## In5PAs4 (Imm2, orthorhombic)
HSE06 hybrid DFT results
theoretical smallest direct gap: 0.579 eV

## BiSO3F (P21/m)
HSE12+SOC results
theoretical smallest direct gap: 3.724 eV

## CaTiF6(1 0 0) surface (C2/m, monoclinic), 12.3 Å film
HSE06 hybrid DFT results
theoretical smallest direct gap: 6.846 eV

## Rb2N3I (P4/mbm), (100) surface, 6.2 Å film
HSE06 hybrid DFT results
theoretical smallest direct gap: 4.787 eV

## MgHg4Se5 (I-4m2, tetragonal)
N12-SX results
theoretical smallest direct gap: 0.358 eV

## VCoSi (R-3m)
r2SCAN meta-GGA results
theoretical smallest direct gap: 0.363 eV

## HgGa2Po4(1 0 1) surface (I-42m, tetragonal), 11.0 Å film
HISS+SOC results
theoretical smallest direct gap: 0.748 eV

## Hg2SeTe (P-4m2), (100) surface, 20.2 Å film
r2SCAN meta-GGA results
remark: doubtful: the gap is so narrow that the bands may be crossed or inverted
theoretical smallest direct gap: 0.128 eV

## MgPb2S3(0 0 1) surface (Immm, orthorhombic), 12.2 Å film
r²SCAN+rVV10 results
theoretical smallest direct gap: 1.465 eV

## Pb3SnS2Se2(1 1 0) surface (P4/mmm, tetragonal), 8.9 Å film
HSE06 hybrid DFT results
theoretical smallest direct gap: 1.067 eV

## Hg2Zn3S4Se (I-4m2, tetragonal)
HSE06 hybrid DFT results
theoretical smallest direct gap: 1.631 eV

## Li2SrSnSe4(1 0 0) surface (I-42m, tetragonal), 10.5 Å film
r²SCAN+SOC results
theoretical smallest direct gap: 2.340 eV